First-principles data

HSE06 at r2SCAN's lattice run on 4H-CSi, silicon antisite on the carbon site neighboring a magnesium-for-silicon substitution (Si_C–Mg_Si), 4H polytype, charge +4, Cs symmetry, local vibrational mode: the 2nd highest of 2 found about its light atoms, mostly of atoms other than the defect's Si, in a phonon gap (remark: its lab check passed, but had no case like this; further local modes may be missing) finished: ω_harm = 657 cm-1
PBEsol at r2SCAN's lattice run on HfO2 (Pca21), C on O's site next to Ti on Hf's site, charge +2, at a 3-fold site of O, C1 symmetry, local vibrational mode: the only one (remark: its lab check passed, but had no case like this) finished: ω_harm = 953 cm-1
rev-vdW-DF2 run on a-InGaZnO4 (6.9 OH/nm²), band of the C-C stretch of CH3 bonded to C (mixed with the twist of SiH2 bonded to N and O; Si-N stretch of NH bonded to C and Si; the 3rd highest in wavenumber of 4 such; one mode per cell) at the reacting site before the step O-SiH2(NHtBu)* + H2O → O-SiH2(OH)* + tBuNH2 (earlier: SiH2(NHtBu)2 binds at O-H and loses NHtBu as tBuNH2), lateral cell size 1.2 nm² (remark: such values missed their lab check in r2SCAN+rVV10; one small patch, and a learned potential made the glass) finished: harmonic vibrational wavenumber ν̃ = 806 cm-1
rev-vdW-DF2 run on (10-10) surface of β-Si3N4 bearing 4.5 NH2 and 4.5 NH per square nanometer, band of the Si-N stretch of NH bonded to Hf and Si (mixed with the Si-N stretch of NH2 bonded to Si; one mode per cell) at the reacting site after the step N-H* + HfCl4 → N-HfCl3* + HCl, lateral cell size 1.3 nm² (remark: such values missed their lab check in r2SCAN+rVV10; the product may have lower forms) finished: harmonic vibrational wavenumber ν̃ = 862 cm-1
r2SCAN+rVV10 run on (101) surface of α-cristobalite SiO2 with 4.9 Q³ silanols/nm², band of the O-H stretch of weakly hydrogen-bonded OH bonded to Al and Si (one mode per cell) at the reacting site before the step Al-O-H* + HfCl4 → Al-O-HfCl3* + HCl (earlier: AlMe3 monomer binds at O-H and loses Me as CH4, then H2O replaces the grafted group's Me with OH, releasing CH4 (twice)), lateral cell size 1.6 nm² (remark: such values missed their lab check in r2SCAN+rVV10) finished: harmonic vibrational wavenumber ν̃ = 3592 cm-1, harmonic wavenumber ν̃ of the deuterated analogue (D instead of H) = 2615 cm-1
HSE06 at r2SCAN's lattice run on α-Al2O3 (R-3c), lanthanum-for-aluminum substitution neighboring a carbon-for-aluminum substitution (La_Al–C_Al), charge 0, C1 symmetry, local vibrational mode: the 3rd highest of 3, mainly a stretch of O-C (remark: its lab check passed, but had no case like this) finished: ω_harm = 1000 cm-1
PBEsol at r2SCAN's lattice run on C-type O3Y2, oxygen interstitial neighboring a hafnium-for-yttrium substitution (O_i–Hf_Y), charge -2, C1 symmetry, local vibrational mode: the highest of 3, mainly a stretch of Hf-O (remark: its lab check passed, but had no case like this) finished: ω_harm = 659 cm-1
HSE06 at r2SCAN's lattice run on zinc-blende AlAs (F-43m), hydrogen interstitial defect neighboring an oxygen-for-arsenic substitution (H_i–O_As), charge +2, Cs symmetry, local vibrational mode: the 2nd highest of 7, a bend or wag of H across its bond to O finished: vibrational wavenumber in the harmonic approximation using a cell with 64 sites and a single k point = 1095 cm-1
DFT (r2SCAN) run on wurtzite GaN (P63mc), Li on Ga's site next to Sn on Ga's site, charge -1, Cs symmetry, local vibrational mode: the 9th highest of 9, in a phonon gap (remark: its lab check passed, but had no case like this) finished: ω_harm = 412 cm-1, harmonic frequency with ⁶Li replacing ⁷Li at the defect's Li site = 422 cm-1, harmonic vibrational frequency with one ¹⁴N atom 2.03 Å from the defect's Li replaced by ¹⁵N = 409 cm-1
r2SCAN+rVV10 run on Ir(111), with a quarter layer of O in fcc hollows (2×2), gain peak (mostly the antisymmetric C-H stretch of CH3 bonded to Pt; the lower in wavenumber of 2 such) in the infrared difference spectrum (after less before, reacting groups only, field normal to the surface, 20 cm-1 line width) of the step Pt(MeCp)Me3 → C9H15Pt* + H* (Pt(MeCp)Me3 dissociates at a C-H bond of the ring's methyl), 1.0 nm² cell (remark: such values missed their lab check in r2SCAN+rVV10; the product may have lower forms) finished: harmonic vibrational wavenumber ν̃ = 3099 cm-1
DFT (PBEsol) run on Si0.5Ge0.5(100) with each dimer bearing OH at its Si end and H at its Ge end, on alternating sides from dimer to dimer along the row, band of the rock of CH3 bonded to N (the 3rd highest in wavenumber of 3 such; 6 modes per cell) at the reacting site after the step O-H* + Hf(NMe2)4 → O-Hf(NMe2)3* + HNMe2, lateral cell size 1.2 nm² (remark: one random arrangement of the alloy; the product may have lower forms) finished: mean harmonic wavenumber weighted by IR intensity = 1041 cm-1
r2SCAN+rVV10 run on bare molybdenum (110) substrate, band of the antisymmetric C-H stretch of CH3 bonded to C (6 modes per cell) at the reacting site after the step SiH3(NiPr2) → SiH3* + NiPr2*, lateral cell size 1.1 nm² (remark: such values missed their lab check in r2SCAN+rVV10; the product may have lower forms) finished: mean harmonic wavenumber weighted by IR intensity = 3110 cm-1, anharmonicity-corrected wavenumber (Morse model) = 2977 cm-1, harmonic wavenumber ν̃ of the deuterated analogue (D instead of H) = 2303 cm-1
DFT (r2SCAN) run on diamond-cubic Ge (Fd-3m), Bi on Ge's site next to interstitial H, at the measured lattice, charge 0, C3v symmetry, local vibrational mode: the highest of 2, mainly a stretch of Ge-H (remark: the cell may be too small) finished: ω_harm = 1818 cm-1, vibrational wavenumber in the harmonic approximation using a cell with 64 sites and a single k point = 1816 cm-1, harmonic vibrational frequency of the deuterated defect (H → D) = 1292 cm-1
RPBE at r2SCAN's lattice run on zinc-blende InP (F-43m), Si on In's site, charge +1, Td symmetry, local vibrational mode: the highest of 2 found about its light atoms, 3-fold degenerate (remark: further local modes may be missing) finished: vibrational wavenumber in the harmonic approximation using a cell with 64 sites and a single k point = 416 cm-1
DFT (PBEsol) run on bare ruthenium (0001) substrate, band of the antisymmetric C-H stretch of CH3 bonded to O (2 modes per cell) at the reacting site before the step OMe* → O* + CH3* (earlier: OMe is adsorbed alone), lateral cell size 1.0 nm² (remark: such values missed their lab check in r2SCAN+rVV10) finished: mean harmonic wavenumber weighted by IR intensity = 3028 cm-1
RPBE at r2SCAN's lattice run on zircon (O4SiZr), phosphorus-for-silicon substitution neighboring a nitrogen-for-oxygen substitution (P_Si–N_O), charge +1, Cs symmetry, local vibrational mode: the only one (remark: its lab check passed, but had no case like this; may lie within the host's longitudinal optical band) finished: ω_harm = 1100 cm-1
PBEsol at r2SCAN's lattice run on 2H-AlN, hydrogen interstitial defect neighboring a gallium-for-aluminum substitution (H_i–Ga_Al), charge -1, Cs symmetry, local vibrational mode: the highest of 3 finished: ω_harm = 1643 cm-1
r2SCAN+rVV10 run on dimerized Si(100)-(2×1) slab with one Si–OH and one Si–H bond per dimer (all Si–OH on the same side of the row), band of the bend of OH bonded to Si (mixed with the Si-O stretch of OH bonded to Si; motion of the slab's own bonds; one mode per cell) at the reacting site after the step O-H* + HfCl4 → O-HfCl3* + HCl, lateral cell size 1.2 nm² (remark: the product may have lower forms) finished: harmonic vibrational wavenumber ν̃ = 888 cm-1
RPBE run on tungstenite (S2W) (P6_3/mmc), hydrogen interstitial defect neighboring a vacancy on the tungsten sublattice (H_i–V_W), 2H polytype, at the measured lattice, charge -2, Cs symmetry, local vibrational mode: the highest of 3, mainly a stretch of S-H finished: ω_harm = 2488 cm-1
DFT (r2SCAN) run on molybdenite (MoS2) (P6_3/mmc), hydrogen interstitial defect neighboring a fluorine-for-sulfur substitution (H_i–F_S), 2H polytype, at the measured lattice, charge -1, Cs symmetry, local vibrational mode: the highest of 4 finished: ω_harm = 1235 cm-1, harmonic vibrational frequency of the deuterated defect (H → D) = 879 cm-1
r2SCAN+rVV10 run on bare Rh(111), band of the antisymmetric Rh-N stretch of N bonded to two C and two Rh (mixed with the skeletal bend at N bonded to two C and two Rh; one mode per cell) at the reacting site after the step SiMe3(NMe2) → SiMe3* + NMe2*, 1.0 nm² cell (remark: such values missed their lab check in r2SCAN+rVV10; the product may have lower forms) finished: harmonic vibrational wavenumber ν̃ = 426 cm-1, harmonic wavenumber ν̃ of the deuterated analogue (D instead of H) = 384 cm-1
rev-vdW-DF2 run on clean Si0.25Ge0.75(001)-2×1, band of the antisymmetric P-H stretch of PH2 bonded to Si (one mode per cell) at the reacting site after the step PH3(g) → PH2* + H* (at the two atoms of one dimer (bare Si and bare Si)), 2.5 nm² cell (remark: the product may have lower forms) finished: harmonic vibrational wavenumber ν̃ = 2269 cm-1
DFT (r2SCAN) run on HfZrO4 (Pc), Si on Hf's site next to Si on Hf's site, polar orthorhombic phase, Hf and Zr in alternate (001) planes, charge 0, C1 symmetry, local vibrational mode: the highest of 3 found about its light atoms, mostly of atoms other than the defect's Si and Si (remark: its lab check passed, but had no case like this; may lie within the host's longitudinal optical band) finished: ω_harm = 828 cm-1, vibrational wavenumber in the harmonic approximation using a cell with 96 sites and a single k point = 833 cm-1, harmonic vibrational frequency ω after ²⁸Si-to-³⁰Si isotopic substitution of the defect's two Si atoms = 827 cm-1, harmonic wavenumber after ¹⁶O → ¹⁸O isotopic substitution of one oxygen atom 1.71 Å from the defect's silicon = 806 cm-1
DFT (r2SCAN) run on bixbyite In2O3, oxygen interstitial (O_i), charge -2, C3 symmetry, local vibrational mode: the highest of 3, 2-fold degenerate (remark: its lab check passed, but had no case like this) finished: ω_harm = 684 cm-1, vibrational wavenumber in the harmonic approximation using a cell with 80 sites and a single k point = 708 cm-1, harmonic vibrational frequency with ¹⁸O substituted for ¹⁶O at the defect O atom = 679 cm-1